Relaxed structures from a DFT study of interstitial O near the interface of Al2O3 on Si(001)

They can include metastable forms and reference structures, such as a clean host or a free molecule. Learned potentials proposed many of the starting structures, and made any amorphous part.

A periodic cell (Al54H4O94Si104, charge -2), relaxed in r2SCAN:
256
Lattice="10.8885 0 0 0 10.8885 0 0.0498 0.3116 31.9149" pbc="T T T"
O 1.352 4.188 0.054
O 3.922 7.123 0.089
O 9.406 1.524 0.239
Si 8.138 2.543 0.505
Si 0.135 5.244 0.485
Si 5.012 5.949 0.484
Si 10.557 0.445 0.577
Si 5.893 10.374 0.574
Si 2.475 3.144 0.675
Si 7.655 8.743 0.685
Si 2.913 8.248 0.754
Si 9.412 4.139 1.809
Si 1.275 6.91 1.804
Si 6.684 1.35 1.867
Si 1.322 1.504 1.898
Si 4.018 4.336 1.933
Si 6.694 6.962 1.856
Si 9.459 9.665 1.856
Si 4.203 9.632 2.06
Si 8.115 5.572 3.149
Si 2.728 0.146 3.23
Si 5.38 2.844 3.175
Si 10.838 8.279 3.176
Si 8.134 0.139 3.292
Si 10.793 2.846 3.255
Si 2.628 5.633 3.293
Si 5.462 8.245 3.411
Si 6.771 4.204 4.542
Si 4.038 1.531 4.609
Si 9.489 1.493 4.649
Si 1.29 4.219 4.61
Si 9.468 6.936 4.56
Si 1.331 9.65 4.552
Si 4.021 6.926 4.681
Si 6.824 9.65 4.688
Si 10.879 0.122 5.952
Si 5.42 0.159 5.974
Si 2.673 2.872 5.973
Si 8.126 2.879 5.965
Si 5.421 5.547 5.958
Si 10.84 5.597 5.957
Si 2.677 8.325 5.982
Si 8.176 8.284 6.008
Si 1.335 1.488 7.335
Si 6.787 1.513 7.348
Si 4.062 4.214 7.328
Si 9.498 4.233 7.332
Si 6.783 6.92 7.334
Si 1.331 6.951 7.337
Si 4.056 9.675 7.336
Si 9.543 9.663 7.341
Si 2.703 0.139 8.704
Si 8.178 0.144 8.693
Si 5.424 2.881 8.699
Si 10.862 2.86 8.693
Si 2.722 5.591 8.686
Si 8.158 5.589 8.706
Si 5.432 8.307 8.69
Si 10.891 8.323 8.71
Si 4.075 1.505 10.038
Si 1.358 4.225 10.038
Si 6.818 9.666 10.05
Si 9.521 1.503 10.095
Si 6.806 4.228 10.066
Si 4.091 6.939 10.072
Si 9.519 6.979 10.053
Si 1.353 9.669 10.093
Si 5.48 0.183 11.378
Si 2.714 2.848 11.395
Si 8.137 2.862 11.448
Si 5.505 5.615 11.445
Si 10.895 5.619 11.374
Si 2.731 8.301 11.429
Si 8.175 8.322 11.448
Si 10.885 0.141 11.476
Si 4.149 4.17 12.7
Si 9.512 4.293 12.717
Si 4.149 9.695 12.697
Si 1.381 1.512 12.82
Si 1.357 6.935 12.785
Si 6.797 1.489 12.852
Si 6.872 6.969 12.87
Si 9.494 9.685 12.859
Si 2.812 5.52 14.002
Si 10.829 2.943 14.058
Si 5.509 8.44 14.123
Si 2.833 11 14.103
Si 5.432 2.868 14.203
Si 8.254 5.575 14.242
Si 10.87 8.292 14.172
Si 8.131 0.162 14.285
Si 4.127 6.978 15.262
Si 1.446 4.182 15.355
Si 1.41 9.684 15.414
Si 9.489 1.671 15.526
Si 4.085 1.483 15.612
Si 6.828 4.196 15.573
Si 9.597 6.956 15.676
Si 6.754 9.71 15.741
Si 0.426 0.616 16.467
Si 2.14 2.295 16.634
Si 5.69 5.93 16.639
Si 2.659 8.134 16.645
Si 0.512 5.794 16.729
Si 7.997 8.136 17.025
Si 7.991 2.745 17.099
Si 5.602 0.46 17.158
O 6.88 6.928 17.224
O 1.564 7.003 17.201
O 6.995 1.395 17.546
H 4.9 5.406 17.766
O 3.622 8.719 17.785
H 0.054 0.345 17.879
O 0.411 4.98 18.122
O 2.206 2.379 18.292
O 8.575 8.801 18.37
O 8.404 3.357 18.504
O 5.198 0.399 18.78
O 1.562 10.099 19.231
Al 1.681 0.911 19.361
Al 1.018 3.694 19.363
Al 3.846 8.268 19.447
Al 7.084 0.896 19.458
O 5.554 7.664 19.497
O 2.451 4.777 19.572
Al 1.191 6.157 19.642
O 8.848 0.644 19.653
O 5.263 4.816 19.727
O 0.39 2.062 19.805
O 7.952 5.64 19.808
Al 8.738 9.653 19.945
Al 6.266 6.14 20.003
O 10.74 7.348 19.953
O 2.315 7.543 19.98
O 6.681 2.353 20.281
Al 7.79 3.798 20.252
Al 0.942 8.861 20.331
O 6.983 10.15 20.284
O 0.11 4.892 20.439
Al 4.486 0.201 20.505
O 2.928 1.024 20.622
Al 3.847 4.456 20.596
Al 9.221 6.633 20.615
O 4.371 9.374 20.735
Al 9.87 1.598 20.75
O 10.284 9.736 20.819
Al 6.143 8.663 20.969
O 8.227 8.149 21.066
O 9.199 3.169 21.27
O 4.242 3.046 21.614
O 6.159 6.774 21.7
O 5.385 0.747 21.914
O 1.723 3.461 21.868
O 6.88 4.197 21.895
Al 2.78 2.086 22.046
Al 5.983 2.575 22.034
O 3.509 5.573 22.014
Al 10.488 4.507 22.064
O 1.483 9.257 22.104
O 9.137 5.753 22.175
O 10.491 0.952 22.264
Al 10.716 10.02 22.577
Al 4.805 6.465 22.742
O 6.372 9.174 22.728
O 7.479 1.734 22.834
Al 2.222 4.752 22.922
O 0.808 5.757 22.947
Al 8.324 8.462 22.886
Al 6.815 10.977 22.899
Al 7.408 5.502 23.018
O 10.115 8.317 23.162
O 4.131 7.934 23.308
Al 2.575 8.738 23.347
O 8.507 10.246 23.291
O 2.016 1.279 23.418
Al 8.731 2.808 23.43
O 10.481 3.373 23.424
Al 0.234 1.715 23.835
O 5.617 5.52 23.945
O 7.754 7.12 23.898
O 5.391 2.703 23.973
Al 0.15 7.05 23.954
O 8.141 4.309 24.241
Al 5.133 9.21 24.215
O 2.99 4.09 24.378
O 3.362 9.936 24.403
O 0.121 10.673 24.382
O 5.912 10.838 24.5
Al 4.795 4.179 24.635
O 1.636 7.856 24.586
O 9.379 1.742 24.82
Al 9.225 10.647 24.909
Al 2.196 0.324 24.989
Al 5.131 1.38 25.071
O 10.41 6.212 25.363
Al 9.032 5.092 25.518
O 3.449 1.518 25.573
O 0.919 2.097 25.625
Al 7.513 7.675 25.572
O 5.827 8.309 25.628
O 8.653 9.03 25.673
Al 2.425 3.087 25.861
Al 2.109 8.265 26.271
O 4.62 4.231 26.416
O 7.84 6.08 26.354
O 1.704 10.065 26.445
O 8.685 0.346 26.543
O 5.909 1.796 26.609
Al 9.954 2.335 26.582
O 10.078 4.122 26.573
O 2.031 4.819 26.696
O 3.618 7.35 26.73
Al 0.374 5.622 26.934
Al 3.679 5.627 27.124
Al 7.399 1.236 27.319
O 0.974 7.377 27.279
Al 5.327 8.049 27.4
Al 8.375 9.65 27.421
O 2.941 2.752 27.678
Al 4.876 2.763 27.711
O 7.35 8.209 27.721
Al 0.585 10.683 27.685
O 8.299 2.606 27.794
O 10.77 1.417 27.984
O 10.121 9.553 27.975
O 5.717 6.391 28.131
Al 7.745 6.489 28.088
O 9.584 6.721 28.408
O 4.768 9.32 28.393
O 7.13 10.798 28.427
Al 10.776 7.974 28.553
Al 2.045 4.119 28.67
O 0.572 5.048 28.688
O 4.509 1.257 28.85
Al 2.785 1.454 28.926
O 5.925 3.619 28.852
O 3.546 5.079 28.856
O 1.849 10.855 28.979
Al 5.492 10.646 29.195
Al 7.809 3.436 29.347
O 8.012 5.183 29.259
Al 5.292 5.193 29.38
Al 9.875 5.221 29.567
Al 10.85 2.064 29.695
O 1.657 2.643 29.716
O 9.732 3.383 29.817
O 0.601 8.499 29.992
Al 1.283 9.968 30.432
O 0.184 0.526 30.87
O 5.564 10.765 30.932
O 7.421 3.047 31.032
O 5.538 5.61 31.02
O 10.276 5.985 31.088
H 8.067 8.683 31.198
H 3.327 2.833 31.5
O 2.414 9.716 31.677

A periodic cell (Al54H4O94Si104, charge -2), relaxed in r2SCAN:
256
Lattice="10.8885 0 0 0 10.8885 0 0.0498 0.3116 31.9149" pbc="T T T"
O 1.36 4.219 0.087
O 3.953 7.147 0.129
O 9.535 1.676 0.159
Si 0.143 5.277 0.517
Si 5.035 5.975 0.538
Si 5.974 10.442 0.462
Si 10.599 0.521 0.637
Si 8.257 2.633 0.648
Si 2.495 3.187 0.708
Si 2.949 8.301 0.737
Si 7.697 8.772 0.651
Si 1.302 6.963 1.796
Si 6.756 1.357 1.874
Si 9.496 4.196 1.933
Si 6.742 7.003 1.858
Si 9.47 9.717 1.859
Si 1.36 1.557 1.96
Si 4.041 4.364 1.973
Si 4.266 9.709 1.991
Si 2.784 0.172 3.229
Si 5.427 2.859 3.174
Si 8.14 5.623 3.193
Si 10.863 8.324 3.172
Si 8.158 0.15 3.328
Si 10.848 2.875 3.341
Si 2.644 5.676 3.304
Si 5.487 8.302 3.38
Si 1.37 9.678 4.547
Si 4.083 1.553 4.616
Si 6.797 4.227 4.554
Si 9.504 6.981 4.58
Si 9.514 1.507 4.681
Si 1.338 4.261 4.656
Si 4.053 6.972 4.667
Si 6.843 9.664 4.708
Si 0.025 0.131 5.962
Si 5.444 0.175 5.99
Si 2.716 2.889 5.988
Si 8.145 2.898 5.981
Si 5.439 5.574 5.953
Si 10.861 5.626 5.981
Si 2.702 8.346 5.983
Si 8.197 8.303 6.028
Si 1.365 1.5 7.34
Si 4.095 4.234 7.336
Si 9.517 4.247 7.344
Si 6.804 6.927 7.341
Si 1.359 6.971 7.348
Si 4.075 9.688 7.344
Si 6.811 1.526 7.36
Si 9.572 9.675 7.352
Si 2.719 0.142 8.713
Si 8.201 0.151 8.697
Si 5.446 2.89 8.707
Si 10.88 2.862 8.694
Si 2.741 5.596 8.689
Si 8.169 5.591 8.719
Si 0.022 8.329 8.721
Si 5.446 8.308 8.691
Si 4.092 1.508 10.039
Si 1.372 4.225 10.033
Si 6.837 9.663 10.041
Si 9.542 1.5 10.099
Si 6.823 4.225 10.082
Si 4.108 6.936 10.075
Si 9.537 6.977 10.056
Si 1.371 9.67 10.104
Si 5.495 0.172 11.366
Si 2.718 2.842 11.388
Si 0.018 5.607 11.374
Si 2.739 8.283 11.433
Si 8.184 8.315 11.443
Si 10.895 0.131 11.487
Si 8.156 2.85 11.454
Si 5.508 5.606 11.454
Si 4.134 4.164 12.701
Si 9.532 4.275 12.721
Si 4.167 9.675 12.68
Si 1.393 1.506 12.818
Si 6.81 1.466 12.841
Si 1.361 6.914 12.792
Si 6.888 6.955 12.865
Si 9.501 9.664 12.862
Si 2.795 5.497 14.028
Si 10.844 2.929 14.073
Si 5.517 8.416 14.112
Si 2.84 10.971 14.074
Si 5.423 2.839 14.165
Si 8.262 5.553 14.234
Si 10.861 8.252 14.176
Si 8.137 11.025 14.284
Si 4.128 6.965 15.255
Si 1.442 4.153 15.409
Si 1.41 9.659 15.378
Si 9.495 1.646 15.522
Si 6.809 4.169 15.521
Si 4.1 1.439 15.572
Si 9.606 6.902 15.699
Si 6.767 9.666 15.732
Si 0.43 0.576 16.452
Si 2.165 2.231 16.612
Si 5.674 5.883 16.617
Si 2.65 8.121 16.623
Si 0.515 5.756 16.816
Si 7.956 2.729 17.041
Si 7.988 8.071 17.022
Si 5.614 0.418 17.121
O 6.871 6.864 17.217
O 1.565 6.986 17.165
O 7.001 1.36 17.503
H 4.877 5.342 17.731
O 3.585 8.734 17.769
H 0.089 0.251 17.858
O 2.281 2.285 18.26
O 0.432 4.983 18.253
O 8.289 3.369 18.447
O 8.562 8.715 18.379
O 5.223 0.377 18.74
Al 1.094 3.591 19.326
O 1.56 10.005 19.273
Al 1.745 0.816 19.361
Al 7.111 0.876 19.417
O 5.519 7.66 19.432
Al 3.811 8.266 19.425
O 8.863 0.579 19.604
O 2.546 4.625 19.569
O 0.445 1.984 19.716
O 5.356 4.74 19.706
O 7.935 5.642 19.79
Al 1.24 6.003 19.82
Al 6.251 6.154 19.941
Al 8.692 9.612 19.926
O 2.327 7.446 19.975
O 10.754 7.163 20.069
Al 7.736 3.783 20.221
Al 0.924 8.74 20.335
O 6.939 10.135 20.259
O 6.716 2.265 20.355
Al 4.606 11.059 20.481
O 3.037 0.983 20.557
Al 3.942 4.39 20.581
Al 9.147 6.635 20.645
Al 9.896 1.587 20.653
O 0.407 4.642 20.684
O 4.362 9.36 20.716
O 10.232 9.576 20.783
O 9.236 3.169 21.02
Al 6.088 8.632 20.973
O 8.13 8.111 21.055
O 4.254 3.006 21.617
O 6.022 6.764 21.638
O 6.871 4.164 21.901
O 5.413 0.75 21.968
O 10.684 0.863 22.05
O 3.387 5.454 22.006
Al 2.985 1.857 22.102
Al 6.029 2.565 22.122
Al 10.254 4.314 22.114
O 1.439 9.128 22.091
O 9.072 5.697 22.152
O 1.648 3.002 22.411
Al 10.717 9.964 22.499
Al 4.675 6.438 22.695
O 6.3 9.151 22.744
Al 8.235 8.406 22.861
Al 2.13 4.603 22.978
Al 7.351 5.472 23.032
Al 6.777 10.943 23.025
O 0.65 5.5 23.103
O 7.487 1.721 23.194
O 10.032 8.244 23.177
O 2.29 0.787 23.308
O 4.032 7.933 23.259
O 8.446 10.168 23.269
Al 2.463 8.702 23.42
Al 0.571 1.763 23.454
O 10.145 3.048 23.497
O 5.543 5.535 23.891
O 7.652 7.09 23.868
O 5.317 2.741 23.972
Al 10.918 6.918 23.985
Al 8.536 2.755 24.183
O 10.896 10.652 24.241
O 8.059 4.449 24.32
Al 5.041 9.134 24.273
O 2.995 4.158 24.46
O 5.751 10.796 24.531
O 1.501 7.773 24.584
Al 4.778 4.229 24.686
O 3.237 9.669 24.758
Al 9.309 10.182 24.844
Al 2.202 0.374 25.066
Al 5.128 1.417 25.098
O 1.108 1.999 25.251
O 10.284 6.135 25.419
O 3.489 1.52 25.647
Al 7.442 7.556 25.566
O 5.795 8.256 25.636
O 8.722 8.758 25.711
Al 2.38 3.095 25.835
Al 8.917 4.998 25.757
O 8.658 2.68 26.003
O 8.549 11.124 26.122
Al 2.089 8.437 26.188
O 1.515 10.208 26.444
O 5.937 2.012 26.543
O 4.601 4.378 26.464
O 7.704 6.054 26.477
O 1.894 4.889 26.703
O 3.546 7.435 26.742
Al 7.548 1.445 26.989
Al 0.327 5.842 27.028
O 9.963 4.498 27.118
Al 3.506 5.713 27.067
O 0.875 7.591 27.231
Al 8.251 9.723 27.304
Al 5.295 8.134 27.434
O 2.869 2.865 27.644
Al 4.857 2.88 27.679
Al 9.55 2.93 27.717
O 7.264 8.3 27.74
Al 0.434 10.858 27.674
O 9.981 9.728 27.958
O 10.679 1.565 28.116
O 7.1 10.921 28.099
Al 7.659 6.6 28.191
O 5.696 6.551 28.277
O 7.966 2.478 28.379
O 4.725 9.455 28.36
O 9.483 6.9 28.525
Al 10.673 8.161 28.529
Al 1.967 4.25 28.694
O 4.511 1.367 28.768
O 3.417 5.265 28.827
O 0.656 5.383 28.835
Al 2.788 1.548 28.871
O 1.785 10.994 28.94
O 5.676 3.784 28.985
Al 5.569 10.788 29.035
O 7.989 5.219 29.292
Al 5.075 5.395 29.421
O 9.933 3.474 29.589
Al 7.367 3.607 29.574
Al 9.865 5.348 29.553
O 1.731 2.742 29.756
Al 0.072 2.105 29.875
O 0.515 8.646 29.976
Al 1.336 10.04 30.392
O 5.747 10.913 30.801
O 0.297 0.585 30.964
O 5.497 5.627 31.06
O 10.183 5.957 31.175
H 8.153 8.681 31.188
O 7.469 3.31 31.262
H 3.346 2.856 31.548
O 2.502 9.721 31.588

A periodic cell (Al54H4O94Si104), relaxed in r2SCAN:
256
Lattice="10.8885 0 0 0 10.8885 0 0.0498 0.3116 31.9149" pbc="T T T"
O 1.466 4.239 0.032
O 4.05 7.088 0.1
Si 8.383 2.575 0.543
Si 0.249 5.289 0.521
Si 5.125 5.915 0.513
Si 6.015 10.423 0.49
Si 7.751 8.761 0.637
Si 10.707 0.436 0.682
Si 2.577 3.186 0.694
Si 3.057 8.248 0.708
Si 6.876 1.337 1.835
Si 1.394 6.96 1.8
Si 6.816 6.97 1.833
Si 9.576 4.162 1.872
Si 9.504 9.696 1.884
Si 1.443 1.548 1.955
Si 4.121 4.343 1.974
Si 4.322 9.676 1.996
Si 5.528 2.841 3.147
Si 2.855 0.156 3.231
Si 8.218 5.591 3.158
Si 0.048 8.314 3.17
Si 8.216 0.139 3.345
Si 0.02 2.856 3.32
Si 2.722 5.662 3.304
Si 5.555 8.268 3.369
Si 6.868 4.22 4.542
Si 1.428 9.677 4.55
Si 4.167 1.542 4.596
Si 1.396 4.252 4.638
Si 9.57 6.96 4.56
Si 9.575 1.505 4.681
Si 4.116 6.963 4.671
Si 6.891 9.646 4.704
Si 5.503 5.566 5.948
Si 0.082 0.131 5.963
Si 5.501 0.164 5.988
Si 2.782 2.881 5.965
Si 8.205 2.896 5.981
Si 0.034 5.618 5.97
Si 2.76 8.343 5.981
Si 8.258 8.289 6.011
Si 1.424 1.507 7.331
Si 4.143 4.234 7.325
Si 9.572 4.253 7.341
Si 6.858 6.93 7.335
Si 1.408 6.973 7.341
Si 4.123 9.692 7.344
Si 9.618 9.675 7.342
Si 6.86 1.527 7.355
Si 2.766 0.151 8.711
Si 8.247 0.153 8.692
Si 0.047 2.871 8.688
Si 5.488 2.892 8.7
Si 2.789 5.601 8.682
Si 8.219 5.599 8.714
Si 0.067 8.333 8.713
Si 5.496 8.315 8.687
Si 4.13 1.521 10.041
Si 1.417 4.239 10.036
Si 6.876 9.677 10.043
Si 9.581 1.518 10.088
Si 6.858 4.239 10.07
Si 4.146 6.951 10.069
Si 9.576 6.992 10.055
Si 1.405 9.686 10.095
Si 5.532 0.19 11.372
Si 2.76 2.859 11.397
Si 8.185 2.868 11.443
Si 0.053 5.622 11.373
Si 5.546 5.622 11.445
Si 2.773 8.306 11.423
Si 8.219 8.33 11.445
Si 0.039 0.151 11.476
Si 4.182 4.186 12.707
Si 9.545 4.304 12.715
Si 4.19 9.701 12.681
Si 1.41 1.53 12.815
Si 6.837 1.501 12.847
Si 1.392 6.943 12.78
Si 6.909 6.976 12.865
Si 9.525 9.699 12.854
Si 2.832 5.529 14.009
Si 10.843 2.95 14.063
Si 5.534 8.437 14.112
Si 2.865 11.008 14.073
Si 5.471 2.88 14.198
Si 8.277 5.579 14.243
Si 10.885 8.29 14.158
Si 8.153 0.166 14.287
Si 4.156 6.98 15.264
Si 1.445 4.203 15.359
Si 1.439 9.681 15.367
Si 9.498 1.674 15.541
Si 4.103 1.495 15.581
Si 6.855 4.202 15.59
Si 9.6 6.97 15.677
Si 6.761 9.713 15.728
Si 0.462 0.611 16.41
Si 2.147 2.298 16.578
Si 2.667 8.141 16.611
Si 0.508 5.817 16.738
Si 5.704 5.931 16.656
Si 7.984 8.14 17.023
Si 5.585 0.458 17.124
Si 7.989 2.731 17.121
O 1.572 7.015 17.16
O 6.868 6.941 17.283
O 6.974 1.391 17.564
H 0.135 0.342 17.842
H 4.919 5.404 17.788
O 3.583 8.733 17.789
O 2.132 2.363 18.244
O 0.389 5.039 18.174
O 8.531 8.798 18.389
O 8.367 3.307 18.569
O 5.149 0.41 18.752
Al 0.986 3.635 19.237
Al 1.547 0.854 19.276
O 1.469 10.026 19.256
Al 3.718 8.246 19.436
Al 7 0.893 19.45
O 2.425 4.664 19.604
O 5.421 7.605 19.566
O 8.764 0.644 19.714
O 0.293 2.063 19.714
Al 1.122 6.057 19.724
O 5.314 4.695 19.825
O 7.872 5.595 19.84
Al 8.638 9.653 19.945
Al 6.198 6.122 20.016
O 10.658 7.226 20.035
O 2.227 7.466 19.981
Al 7.67 3.776 20.223
O 6.583 2.327 20.322
Al 0.849 8.777 20.335
O 6.884 10.155 20.294
Al 4.352 11.08 20.414
O 2.804 1.031 20.53
O 0.186 4.711 20.536
Al 3.823 4.414 20.588
Al 9.083 6.653 20.64
Al 9.845 1.602 20.738
O 4.257 9.377 20.684
O 10.168 9.619 20.807
Al 6.009 8.693 20.942
O 8.058 8.119 21.054
O 9.155 3.154 21.407
O 4.044 3.006 21.632
O 6.07 6.612 21.759
O 5.194 0.707 21.882
Al 5.781 2.48 22.035
O 6.897 4.049 22.028
O 3.362 5.472 22.016
O 10.677 0.882 22.087
Al 2.683 1.917 22.065
Al 10.406 4.568 22.139
O 1.389 9.193 22.106
O 9.029 5.756 22.183
O 1.384 3.119 22.422
Al 10.647 9.978 22.517
Al 4.614 6.454 22.73
O 6.209 9.116 22.708
O 7.293 1.632 22.847
Al 8.201 8.427 22.862
Al 6.642 10.896 22.862
Al 2.11 4.642 23
O 0.751 5.75 22.961
Al 8.205 3.069 23.051
Al 7.184 5.581 23.072
O 9.991 8.304 23.172
O 8.341 10.205 23.23
O 3.987 7.959 23.255
O 2.191 0.877 23.39
Al 2.459 8.802 23.41
Al 0.426 1.577 23.674
O 5.297 2.728 23.939
O 10.286 3.933 23.931
O 7.638 7.139 23.92
O 9.739 2.547 23.956
O 5.45 5.566 23.965
Al 0.064 7.056 23.967
O 7.86 4.347 24.287
Al 5.024 9.149 24.272
O 10.746 10.733 24.267
O 2.966 4.086 24.416
O 5.777 10.809 24.483
O 1.5 7.9 24.596
Al 4.733 4.191 24.684
O 3.29 9.774 24.711
Al 9.115 10.431 24.827
Al 5.165 1.422 25.077
Al 2.303 0.423 25.161
O 1.114 1.954 25.397
O 10.319 6.209 25.366
Al 9.012 4.987 25.455
Al 7.443 7.614 25.623
O 5.758 8.258 25.635
O 3.554 1.587 25.738
O 8.584 8.987 25.684
Al 2.341 3.153 25.886
O 8.574 0.533 26.198
Al 2.051 8.414 26.235
O 7.829 6.036 26.381
O 4.497 4.3 26.464
O 1.53 10.197 26.453
O 5.959 2.006 26.552
O 1.88 4.905 26.555
O 3.519 7.41 26.749
O 9.937 4.212 26.793
Al 0.307 5.741 26.935
Al 3.43 5.679 27.07
Al 7.407 1.328 27.199
O 0.866 7.506 27.222
Al 8.265 9.707 27.348
Al 5.245 8.068 27.405
Al 4.76 2.817 27.65
O 7.296 8.23 27.667
Al 0.451 10.849 27.72
O 2.759 2.873 27.753
O 9.985 9.696 27.935
Al 9.727 2.971 27.977
Al 7.682 6.518 28.102
O 8.023 2.612 28.177
O 5.698 6.473 28.202
O 7.087 10.84 28.226
O 10.656 1.502 28.326
O 4.728 9.371 28.38
O 9.499 6.839 28.493
Al 10.679 8.114 28.495
O 4.46 1.308 28.747
O 0.564 5.2 28.699
O 5.64 3.732 28.936
Al 1.95 4.17 28.898
O 3.361 5.254 28.851
O 1.82 10.916 28.94
Al 2.734 1.514 28.959
Al 5.483 10.711 29.115
O 8 5.191 29.27
Al 5.055 5.363 29.394
Al 7.326 3.603 29.512
Al 9.851 5.382 29.613
O 9.942 3.493 29.677
O 1.681 2.663 29.913
O 0.556 8.563 29.925
Al 10.879 2.052 30.173
Al 1.409 9.926 30.383
O 5.715 10.902 30.836
O 0.405 0.415 31.035
O 5.555 5.554 31.016
O 7.558 3.152 31.145
O 10.301 6.001 31.166
H 8.222 8.698 31.168
H 3.453 2.873 31.537
O 2.645 9.613 31.494
O 9.801 1.98 31.885
